Simulation summary

bare Ge(100) p(2×2) surface with tilted dimers, surface Ge atom (bonded to 3 Ge, and to C and Al of the adsorbate; 0.4 Å below the adsorbate-free surface's top heavy atom) beside intact adsorbed AlMe3, at a coverage of 0.78/nm² | r2SCAN+rVV10 (remark: at best metastable, as a reacted form is lower) | lower end of the Ge–Ge bond-length range: 2.48 angstrom | maximum Ge–Ge bond length: 2.60 angstrom | Ge–C bond length to the adsorbate: 2.12 angstrom | Ge–Al bond length to the adsorbate: 2.70 angstrom